Simulation summary

compound & symmetry & case & functional & remark & result \\
\hline
gas-phase reaction ZrCp(NH2)3 → ZrCp(NH2)2 + NH2 & - & - & PBE0-D3(BJ) & not checked against measurements & bond dissociation enthalpy, ΔH_298 382.2 kJ/mol; ΔS of reaction at T = 298 K and p = 1 bar 171 J/(mol K) \\
a free-standing (001) film of 6 cation layers cut from polar orthorhombic (Pca21) HfO2 & - & polar axis c, 1×2 cell, with 3 × (OH⁻ added on the positive face and H⁺ added on the negative face) per 52 Å² cell & r2SCAN on r2SCAN+rVV10 geometries & not checked against measurements; sensitive to the arrangement of H & vacuum level on the side the polarization points toward minus that on the opposite side 0.72 eV \\
YAu & Cmcm & r2SCAN structure, axes a < c < b & r2SCAN & - & mean Fermi velocity vF 4.67 ×10⁵ m/s \\
amorphous InGaZnO4 cooled from the melt at 270 K/ps & - & O atom (bonded to 3 In and 1 Ga; 2.80 Å from the defect) at an O vacancy (charge +2; the missing O was bonded to 1 In, 1 Ga and 1 Zn; nearest metals Zn at 2.1 Å, In at 2.5 Å, Ga at 3.0 Å, Ga at 3.1 Å and Ga at 3.5 Å) & LAK on r2SCAN geometries & such values missed their lab check; a learned potential made the glass; the sign means little, as η is near 1 & ¹⁷O NMR quadrupolar coupling parameter C_Q 1.63 MHz \\
In_Rh in the first atomic plane of stepped Rh(211) & - & - & rev-vdW-DF2 & - & vertical position of In above the clean surface's outermost atoms 0.35 Å; Δr(In) relative to the lattice site 0.37 Å; nearest In–Rh separation 2.78 Å; partial charge on In from Bader analysis 0.50 e; largest atomic displacement in the host lattice 0.07 Å \\
GaAs:Ge (F-43m, [Ge] = 1.4×10²¹ cm⁻³, 6.25% of the Ga sublattice) & - & neutral dopants on a regular lattice, r2SCAN cell of the dopant-free crystal, SOC off & LAK on r2SCAN geometries & not checked against measurements & impurity potential seen by electrons 0.41 eV from EC at a crystal momentum transfer of 1.11 Å⁻¹ (rms matrix element × V_cell) 91 eV Å³ \\
argutite (germanium(IV) oxide) & - & As_Ge, net charge +1 e & PBEsol & - & arsenic–oxygen distance for the 4 closest oxygen neighbors 1.85 Å; As–O bond-stretching force constant (4 nearest O neighbours) 8.0 eV/Å²; interatomic distance r between As and its 5th–6th closest O atoms 1.88 Å; k_stretch(As–O) for the 5th–6th nearest O 4.9 eV/Å² \\
Se diffusion along the Σ5 (310)[001] symmetric tilt grain boundary in fcc Ag & - & - & PBEsol & the same calculation in r2SCAN missed its lab check & Ea along [1-30], with any defect formation energy included 0.92 eV \\
the gas-phase reaction Si2H6 + HF → SiH3F + SiH4 & - & - & transition-state theory on CCSD(T)//PBE0-D3(BJ) & not checked against measurements; the barrier from the reactants' complex may be much higher & log10 of the pseudo-first-order rate coefficient (s⁻¹) at 200 °C under 100 Pa of the co-reactant -14.0; log10 of the pseudo-first-order rate coefficient (s⁻¹) at 300 °C under 100 Pa of the co-reactant -11.0; log10 of the pseudo-first-order rate coefficient (s⁻¹) at 400 °C under 100 Pa of the co-reactant -8.8 \\
Na2Si2O5 in the amorphous state & - & reaction Na-O + H2O → Na-OH + H-O of one molecule with one Na-O bond, lowest value found among bonds of this type & r2SCAN+rVV10 & barely checked against measurements; a learned potential made the glass; probably about 0.2 eV too low, to judge by coupled cluster on molecules; the search is unsure in glasses with a metal; not counting bonds whose product is barely a minimum; includes a lasting rearrangement of the glass & TS energy (relative to the isolated molecule and bare glass) -0.72 eV \\
gas-phase reaction HfF2(OH)2 → HfF2(OH) + OH & - & - & a collision-limit estimate on CCSD(T)//PBE0-D3(BJ) & not checked against measurements & log10(k∞,max/s⁻¹) at 200 °C -44.1; log10(k∞,max/s⁻¹) at 300 °C -33.4; log10(k∞,max/s⁻¹) at 400 °C -25.9 \\
gaseous InMe(NEt2) & - & name: (diethylamido)(methyl)indium & ωB97X-D3(BJ) & - & zero-point energy 4.733 eV \\
HfO2/SiO2 on a (110)-oriented silicon substrate & - & model's 8 O atoms bonded to two Hf and one Si in the amorphous HfO2 in a stack & PBEsol on HSE06 geometries & atoms' shifts narrowly missed their lab check; one small model of the interface; includes this model's interface dipole & mean ΔEB(O 1s) (initial state, relative to mean EB inside amorphous SiO2 on the channel top surface) 0.18 eV; min. ΔEB(O 1s) (initial state, relative to mean EB inside amorphous SiO2 on the channel top surface) -0.27 eV; highest O 1s binding-energy shift in the initial-state approximation, referenced to the average inside the amorphous SiO2 on top of the channel 0.66 eV \\
amorphous ZrO2 MIM capacitor with Pt(111) electrodes & - & Zr atom (bonded to 7 O at 2.06 to 2.40 Å; 4.8 Å into the amorphous ZrO2 from the electrode's outer plane) in a stack & r2SCAN ΔSCF & atoms' shifts narrowly missed their lab check; one small model of the interface; the shift's zero is unsure by a few tenths of an eV & zirconium 3d binding energy minus its average over the amorphous ZrO2 region 3 to 5.5 Å away from the metal 0.11 eV \\
the gas-phase reaction SiF3Cl → SiF3 + Cl & - & - & ωB97M-V//PBE0-D3(BJ) & - & bond dissociation enthalpy, ΔH_298 497.4 kJ/mol; ΔrG (298 K, 1 bar) 455 kJ/mol; ΔrG (500 K, 1 bar) 427 kJ/mol; ΔrG (700 K, 1 bar) 398 kJ/mol \\
interstitial N in a stack of amorphous HfO2 between Ru(0001) electrodes & - & 1.0 Å from the electrode's outer plane at interface 1, 10.5×10¹³ per cm² & r2SCAN & one site in one model & change in the electrode's Bader electron count caused by the defect -1.08; closest-neighbor bond length of the N atom, to Ru 1.93 Å; Q_Bader(N) -1.19 e \\
Ga-Zn-O in the amorphous phase (Ga:Zn at. ratio 1:5) & - & Zn atom (with a share of the trapped electrons; neighbours O at 1.94 and 2.00 Å; nearest metal Zn at 2.43 Å; 2.22 Å from the defect) at an O vacancy holding one H (charge -1; as H on metal; the missing O was bonded to 4 Zn; nearest metals Zn at 1.7 Å, Zn at 2.1 Å, Zn at 2.2 Å, Zn at 2.7 Å and Ga at 3.1 Å) & LAK on r2SCAN geometries & such values missed their lab check; a learned potential made the glass; it may ionize in a larger cell; metals trap two of the electrons, and in HSE06 such forms are almost never as stable as charge +1 & ⁶⁷Zn quadrupole coupling C_Q (eQV_zz/h) 40.8 MHz; asymmetry parameter η of the electric field gradient tensor 0.33 \\
Al & Fm-3m & Ga on Al's site & r2SCAN & the same calculation in PBEsol missed its lab check & relaxation volume 0.8 Å³; dE_f/dε for biaxial strain in the (111) plane, tension positive -6 meV/%; dE_f/dε (uniaxial stress ∥ [100], tensile ε > 0) -2 meV/% \\
wurtzite Al0.75Sc0.25N with 12.5% Be on the cation sublattice compensated by V_N on 4.17% of N sites & - & fully relaxed, single Al30Sc12Be6N46 SQS, single domain & r2SCAN+rVV10 & functionals disagree widely & clamped-ion contribution to the piezoelectric constant e33 -0.43 C/m2; internal-strain term of e33 2.26 C/m2 \\
gaseous ZnHF⁻ & - & doublet, anion of: fluorohydridozinc & ωB97X-D3(BJ) & - & zero-point energy 0.146 eV \\
aqueous cleavage of the Si-Sb bond of SiH2(OH)-SbH2 (a cluster model of antimony-doped silicon) by F⁻ & - & 3 additional explicit water molecules, 1 M etchant, associative mechanism & LC-ωPBE-D3(BJ)/SMD//B3LYP-D4 & this method missed its lab check; the change with temperature is unreliable & decadic logarithm of the Eyring–Polanyi rate per bond in s⁻¹ at 80 °C with etchant at 1 mol dm⁻³ 4.3 \\
gaseous InMe2(nPr)⁺ & - & doublet, cation of: dimethyl(propyl)indium & ωB97X-D3(BJ) & - & shortest central atom–ligand distance d(In–C) 2.093 Å; center-to-ligand d_max(In–C) 2.529 Å; smallest angle between two In–C bonds at the same In atom 98 degrees; largest C–In–C bond angle 163 degrees \\
H-terminated Ge(100)-(2×1) (one H per dimer atom) & - & band of the symmetric Mo-O stretch of O bonded to Mo (one mode per cell) at the reacting site after the step Ge-H* + MoO2Cl2 → Ge-MoO2Cl* + HCl, cell covering 1.3 square nanometres & rev-vdW-DF2 & the product may have lower forms & bond length averaged over the stretching bonds 1.698 Å \\
acid dissociation [NiF2(H2O)4] ⇌ [NiF2(OH)(H2O)3]⁻ + H⁺ in water & - & - & ωB97M-V/SMD//B3LYP-D4 with 12 explicit outer waters & this method missed its lab check; the method's mean absolute error on like measurements is 1.6 log units & pKa value at 25 °C 10.6; standard molar Gibbs energy of reaction at 25 °C 60.5 kJ/mol \\